Computed values

## Cd4SSeTe2 (Pm), -2.4% biaxial strain in the (001) plane
PET-OMAD-S (machine-learned potential) results
energy relative to the unstrained cell: 7.040 meV/atom
mean in-plane stress, positive in tension: -1.544 GPa

## Ta3VO10 (Pm), +2% biaxial strain in the (001) plane
SevenNet-0 (machine-learned potential) results
energy relative to the unstrained cell: 9.302 meV/atom
mean in-plane stress, positive in tension: 4.467 GPa

## Ga4PAsSb2 (Pm), +1.2% uniaxial strain along [100]
r2SCAN results
energy relative to the unstrained cell: 0.822 meV/atom
uniaxial stress, positive in tension: 0.936 GPa

## ordered HgS0.625Se0.375 (P3m1), +0.8% uniaxial strain along [0001]
Stillinger-Weber (force field) results
energy relative to the unstrained cell: 0.361 meV/atom
uniaxial stress, positive in tension: 0.557 GPa

## ordered Sn0.5625Si0.4375 (Cm), +3.6% biaxial strain in the (001) plane
PBEsol results
energy relative to the unstrained cell: 18.73 meV/atom
mean in-plane stress, positive in tension: 2.931 GPa

## Hg2SSe (P3m1), -1% uniaxial strain along [0001]
PET-OMat-S (machine-learned potential) results
energy relative to the unstrained cell: 0.531 meV/atom
uniaxial stress, positive in tension: -0.582 GPa

## Al3S4 (Fd-3m), +2.25% shear strain between [001] and [110]
PET-MAD-S 1.6 (machine-learned potential) results
energy relative to the unstrained cell: 1.319 meV/atom
shear stress: 1.023 GPa

## ordered Sc0.75In0.25N (R-3m), +1.2% uniaxial strain along [1-100]
PET-OMat-S (machine-learned potential) results
energy relative to the unstrained cell: 1.624 meV/atom
uniaxial stress, positive in tension: 3.678 GPa

## La11Ni4In9 (Cmmm), +1.12% shear strain between [001] and [010]
MACE-MPA-0 (machine-learned potential) results
energy relative to the unstrained cell: 0.318 meV/atom
shear stress: 0.333 GPa

## InGa2P3 (I-4m2), +0.75% biaxial strain in the (110) plane
PBEsol results
energy relative to the unstrained cell: 0.841 meV/atom
mean in-plane stress, positive in tension: 0.883 GPa

## Nb2WMoSe8 (Pmm2), -2.25% uniaxial strain along [001], other dimensions held
PBE+D3(BJ) results
energy relative to the unstrained cell: 5.792 meV/atom
uniaxial stress, positive in tension: -4.028 GPa

## InGa3Al2N6 (Cm), +1.5% biaxial strain in the (001) plane
PET-OMat-S (machine-learned potential) results
energy relative to the unstrained cell: 5.166 meV/atom
mean in-plane stress, positive in tension: 4.547 GPa